crystal	system	method	remark	result
gas-phase reaction SiMe3(NHiPr) → SiMe3(NH2) + propene	-	ωB97M(2)//PBE0-D3(BJ)	not checked against measurements	reaction enthalpy at 298 K 68.4 kJ/mol
Cu3Ti-type Cu$_3$Sn	r2SCAN structure, axes a < c < b	r²SCAN + Boltzmann transport with a constant mean free path	this method missed its lab check	ordinary weak-field Hall coefficient at 295 K (negative if electron-like) (field along a) 1.04 ×10⁻¹⁰ m³/C; ordinary weak-field Hall coefficient at 295 K (negative if electron-like) (field along b) 1.14 ×10⁻¹⁰ m³/C; ordinary weak-field Hall coefficient at 295 K (negative if electron-like) (field along c) 1.66 ×10⁻¹⁰ m³/C; ordinary weak-field Hall coefficient at 295 K (negative if electron-like) (averaged over directions) 1.28 ×10⁻¹⁰ m³/C
AlF$_2$I* dissociation to AlFI* + F* on the NiAl(110) surface exposing both Al and Ni	-	RPBE//rev-vdW-DF2	this method puts whole depositions too far uphill; a bond is so stretched that an adsorbate may be little more than its pieces	reaction energy (each species adsorbed separately) 0.53 eV
sublimation 1/2 Cu2(C9H19N2O)2(s) → CuC9H19N2O(g) (C9H19N2O has SMILES CCOC(=NC(C)C)[N-]C(C)C)	molecular crystal, space group P21/c, 2 formula units per primitive cell	rev-vdW-DF2	this method missed its lab check on differences between like compounds; this functional's sublimation energies depend on the pseudopotentials	static sublimation energy (no vibrations) 303.6 kJ/mol; sublimation enthalpy at 298 K 296.8 kJ/mol